Calculations on Na4MgTe2Cl2 in I4/mmm (-1.5% uniaxial strain along [110]) with DFT-PBE yield an energy difference ΔE with respect to the unstrained lattice of 0.870 meV/atom and a tension-positive uniaxial stress of -0.710 GPa. With PBEsol+SOC, we obtain for beta-caesium chloride (+2% biaxial strain in the (001) plane, other dimensions held) an energy difference ΔE with respect to the unstrained lattice of 3.121 meV/atom and an average of the two in-plane principal stresses (tension taken as positive) of 0.677 GPa. Calculations on Co1 Ni2 O6 Te1 in R3 (-1.5% biaxial strain in the (0001) plane) with PET-OMat-S (machine-learned potential) yield an energy difference ΔE with respect to the unstrained lattice of 4.734 meV/atom and an average of the two in-plane principal stresses (tension taken as positive) of -4.613 GPa. With PET-MAD-S 1.6 (machine-learned potential), we obtain for a 2D sheet of Bi1 Ge1 Sb1 Te4 (+1% biaxial strain in its plane) an energy difference ΔE with respect to the unstrained lattice of 1.271 meV/atom and a mean normal membrane stress (tension positive) of 0.880 N/m. With EAM (force field), we obtain for Co1 Ni1 Pt2 in Cmmm (+2% biaxial strain in the (010) plane, other dimensions held) an energy difference ΔE with respect to the unstrained lattice of 14.88 meV/atom and an average of the two in-plane principal stresses (tension taken as positive) of 9.040 GPa. Calculations on TaWAl10 in P312 (+2.4% uniaxial strain along [11-20], other dimensions held) with SevenNet-l3i5 (machine-learned potential) yield an energy difference ΔE with respect to the unstrained lattice of 4.564 meV/atom and a tension-positive uniaxial stress of 3.699 GPa. With GFN1-xTB (tight binding), we obtain for Al1 As4 Ga4 P1 in R3m (+2% biaxial strain in the (0001) plane) an energy difference ΔE with respect to the unstrained lattice of 6.918 meV/atom and an average of the two in-plane principal stresses (tension taken as positive) of 2.332 GPa. Calculations on Al4 As2 P1 Sb1 in Pmm2 (+3% biaxial strain in the (001) plane) with DFT-r2SCAN yield an energy difference ΔE with respect to the unstrained lattice of 14.29 meV/atom and an average of the two in-plane principal stresses (tension taken as positive) of 3.131 GPa. Calculations on rock-salt silver(I) chloride in Fm-3m (-1.5% biaxial strain in the (110) plane) with PET-OMAD-S (machine-learned potential) yield an energy difference ΔE with respect to the unstrained lattice of 1.113 meV/atom and an average of the two in-plane principal stresses (tension taken as positive) of -0.593 GPa. With PET-OMat-S (machine-learned potential), we obtain for Al6 Ga1 Sb7 in I-4m2 (-0.5% biaxial strain in the (001) plane) an energy difference ΔE with respect to the unstrained lattice of 0.363 meV/atom and an average of the two in-plane principal stresses (tension taken as positive) of -0.388 GPa. With DFT-PBE, we obtain for Rh1 Ru5 in P-3m1 (-1.2% biaxial strain in the (0001) plane) an energy difference ΔE with respect to the unstrained lattice of 8.401 meV/atom, an average of the two in-plane principal stresses (tension taken as positive) of -8.042 GPa and an electronic density of states near the Fermi level (within about 0.4 eV) of 0.929 states/eV per atom. With DFT-PBE, we obtain for Al2 Ga1 In1 O6 in R3 (+2% biaxial strain in the (0001) plane) an energy difference ΔE with respect to the unstrained lattice of 10.65 meV/atom and an average of the two in-plane principal stresses (tension taken as positive) of 8.592 GPa. With AM05, we obtain for Co1 Mn1 Ni6 in P4/mmm (+0.8% biaxial strain in the (001) plane) (remark: doubtful: it includes the strain energy of another functional's geometry) an energy difference ΔE with respect to the unstrained lattice of 1.924 meV/atom. Calculations on GeSiO4 in I41md (+1% biaxial strain in the (001) plane) with CHGNet 0.3.0 (machine-learned potential) yield an energy difference ΔE with respect to the unstrained lattice of 1.958 meV/atom and an average of the two in-plane principal stresses (tension taken as positive) of 3.466 GPa. Calculations on Li2SrNb2O7 in Cmcm (-1% uniaxial strain along [010]) with DFT-PBEsol yield an energy difference ΔE with respect to the unstrained lattice of 0.874 meV/atom and a tension-positive uniaxial stress of -2.253 GPa. With DFT-PBE, we obtain for 4H-germanium (+1.8% shear strain between [1-100] and [11-20]) an energy difference ΔE with respect to the unstrained lattice of 1.154 meV/atom and a tangential stress of 0.817 GPa. With PET-OMat-S (machine-learned potential), we obtain for Ir2 O8 Ru1 W1 in Cmmm (+1% biaxial strain in the (010) plane) an energy difference ΔE with respect to the unstrained lattice of 4.064 meV/atom and an average of the two in-plane principal stresses (tension taken as positive) of 5.753 GPa. With rev-vdW-DF2, we obtain for Mo2S3Se in P21/m (+2.4% biaxial strain in the (001) plane) an energy difference ΔE with respect to the unstrained lattice of 15.72 meV/atom and an average of the two in-plane principal stresses (tension taken as positive) of 5.632 GPa. With MACE-MPA-0 (machine-learned potential), we obtain for In3GaN4 in P63mc (+1% biaxial strain in the (10-10) plane) an energy difference ΔE with respect to the unstrained lattice of 2.044 meV/atom and an average of the two in-plane principal stresses (tension taken as positive) of 2.187 GPa. Calculations on Ca1 F4 Pb1 in R-3m (+1% biaxial strain in the (0001) plane) with PET-MAD-S 1.6 (machine-learned potential) yield an energy difference ΔE with respect to the unstrained lattice of 1.085 meV/atom and an average of the two in-plane principal stresses (tension taken as positive) of 1.119 GPa. Calculations on GaNbS4 in P2/m (-0.5% biaxial strain in the (100) plane) with PBE+D3(BJ) yield an energy difference ΔE with respect to the unstrained lattice of 0.623 meV/atom and an average of the two in-plane principal stresses (tension taken as positive) of -0.832 GPa. Calculations on gallium(III) nitride (+5.4% shear strain between [0001] and [11-20]) with RPBE yield an energy difference ΔE with respect to the unstrained lattice of 9.040 meV/atom and a tangential stress of 4.380 GPa. Calculations on N8 Si5 Zr1 in I-4 (+0.75% biaxial strain in the (001) plane) with PET-OMAD-S (machine-learned potential) yield an energy difference ΔE with respect to the unstrained lattice of 0.938 meV/atom and an average of the two in-plane principal stresses (tension taken as positive) of 1.986 GPa. Calculations on Nd2O2Se in P-3m1 (+2% biaxial strain in the (0001) plane) with DFT-PBE (remark: doubtful) yield an energy difference ΔE with respect to the unstrained lattice of -49.75 meV/atom. Calculations on ordered CdSe0.5Te0.5 in R3m (-3% biaxial strain in the (0001) plane) with r2SCAN+D4 yield an energy difference ΔE with respect to the unstrained lattice of 14.49 meV/atom and an average of the two in-plane principal stresses (tension taken as positive) of -2.468 GPa. With MACE-MPA-0 (machine-learned potential), we obtain for Hf2 N3 V1 in P-3m1 (-2.4% biaxial strain in the (11-20) plane) an energy difference ΔE with respect to the unstrained lattice of 18.79 meV/atom and an average of the two in-plane principal stresses (tension taken as positive) of -12.21 GPa. Calculations on C1 N1 Nb1 V1 in P4/mmm (+1.2% biaxial strain in the (001) plane) with PET-OMAD-S (machine-learned potential) yield an energy difference ΔE with respect to the unstrained lattice of 5.673 meV/atom and an average of the two in-plane principal stresses (tension taken as positive) of 7.585 GPa. Calculations on Mg1 O4 Sn1 Zn1 in Imma (+1% biaxial strain in the (001) plane) with SevenNet-0 (machine-learned potential) yield an energy difference ΔE with respect to the unstrained lattice of 1.110 meV/atom and an average of the two in-plane principal stresses (tension taken as positive) of 1.450 GPa. With PET-MAD-S 1.6 (machine-learned potential), we obtain for Ca1 O12 Pb1 Sb4 in P-31m (-1% uniaxial strain along [1-100]) an energy difference ΔE with respect to the unstrained lattice of 0.804 meV/atom and a tension-positive uniaxial stress of -1.778 GPa. Calculations on MgZnO2 in Cm (-0.75% biaxial strain in the (001) plane) with PET-OMAD-S+D3(BJ) (machine-learned potential) yield an energy difference ΔE with respect to the unstrained lattice of 0.656 meV/atom and an average of the two in-plane principal stresses (tension taken as positive) of -1.243 GPa. With DFT-PBE, we obtain for Ag5 F13 Ti2 in C2/m (+1.5% biaxial strain in the (001) plane, other dimensions held) an energy difference ΔE with respect to the unstrained lattice of 2.240 meV/atom and an average of the two in-plane principal stresses (tension taken as positive) of 1.605 GPa. With GFN1-xTB (tight binding), we obtain for As2 In4 P1 Sb1 in Pmm2 (+1.2% biaxial strain in the (001) plane) an energy difference ΔE with respect to the unstrained lattice of 1.163 meV/atom and an average of the two in-plane principal stresses (tension taken as positive) of 0.524 GPa.